When monolayer α-In$_2$Se$_3$-type Ga$_2$Se$_2$Te whose planes run Se, Ga, Se, Ga, Te from the bottom (relaxed from a polar start, fourfold metal below and sixfold above) is calculated with LDA (remark: not checked against measurements; rough, as the gap is nearly or fully closed), the geometric thickness (between the outermost planes of atomic centers) is 6.38 Å, the z of the middle anion minus the mean metal z is 0.405 Å, the out-of-plane 2D polarisation (positive upwards) is -6.15 pC/m and the vacuum-to-vacuum electrostatic potential step (top minus bottom) is -0.694 V.
When single-layer GaInSe$_2$Te with the α-In$_2$Se$_3$ structure, layer sequence Se–Ga–Te–In–Se from the bottom (relaxed from a polar start, fourfold metal below and sixfold above) is calculated with r²SCAN (remark: not checked against measurements; rough, as the gap is nearly or fully closed; another form is lower than the polar one), the geometric thickness (between the outermost planes of atomic centers) is 6.82 Å, the z of the middle anion minus the mean metal z is 0.311 Å, the out-of-plane 2D polarisation (positive upwards) is -9.55 pC/m and the vacuum-to-vacuum electrostatic potential step (top minus bottom) is -1.078 V.